DFT results

## praseodymium borate (PrBO3) (Pnma)
r2SCAN results
bulk modulus: 121 GPa

## Sr3Ge2O7 (P21/c), (010) surface plane
r²SCAN+rVV10 results
ionization energy: 4.88 eV

## Pt2Cu5 (C2/m)
r2SCAN results
density: 13.20 g/cm³
energy above competing phases: 34 meV/atom
states at Fermi level: 0.31 per eV per atom

## ThAl3 (P63/mmc)
Eliashberg theory (on r²SCAN's linear response, with PBEsol's spin-orbit correction) results
Sommerfeld coefficient γ in r2SCAN, with any correction for spin-orbit coupling: 7.11 mJ/(mol K²)
superconducting temperature by anisotropic Eliashberg theory in r2SCAN, with any correction for spin-orbit coupling: 0.0 K
electron-phonon coupling λ: 0.34
superconducting temperature by isotropic Eliashberg theory in r2SCAN, with any correction for spin-orbit coupling: 0.0 K
product of λ and the phonons' mean square energy in r2SCAN, with any correction for spin-orbit coupling: 203 meV²
logarithmic mean energy of the phonons that couple: 17.5 meV

## ordered KTe0.5S1.5 (P21/c)
r2SCAN results
bulk modulus: 13 GPa

## MgIn2O4 (Imma)
DD-RSH-CAM with spin-orbit coupling results
calculated band gap: 4.28 eV

## Sc3PbC (Pm-3m)
r²SCAN+rVV10 results
net moment: 0.00 μB/atom

## MgAg2In (Fm-3m)
G₀W₀@r²SCAN results
lifetime of electrons at 2 eV by G0W0: 23.3 fs
inelastic mean free path of electrons at 2 eV by G0W0: 28.9 nm
inelastic mean free path of electrons at 5 eV by G0W0: 5.08 nm
lifetime of holes at 2 eV by G0W0: 11.8 fs
inelastic mean free path of holes at 2 eV by G0W0: 13.9 nm

## ordered CdTe0.5Se0.5 (R3m)
r²SCAN+rVV10 results
density: 5.70 g/cm³
energy above competing phases: 19 meV/atom
cohesive energy: 2.57 eV/atom

## Ce2PtGa (Amm2)
r2SCAN results
volume: 24.9 Å³/atom

## Cu2In2TeS3 (C2)
HSE06 results
calculated least direct gap: 1.16 eV
density: 5.11 g/cm³
energy above competing phases: 29 meV/atom

## ordered Mg0.75Hg0.25Te (P-43m)
r²SCAN+rVV10 results
net moment: 0.00 μB/atom

## Cu2ZnSnTe3Se (P1)
HSE06 results
volume: 27.6 Å³/atom

## Ti2SnO6 (P-31m)
r²SCAN, on the structure from B3LYP results
electronic permittivity in r2SCAN: 5.69

## Rb3AuGe4 (Pmmn)
r2SCAN results
shear modulus: 10 GPa
Young's modulus: 26 GPa

## Ba2Ni(OH)6 (P21/c)
r²SCAN+U, with HSE06's ε∞ results
static permittivity: 12.1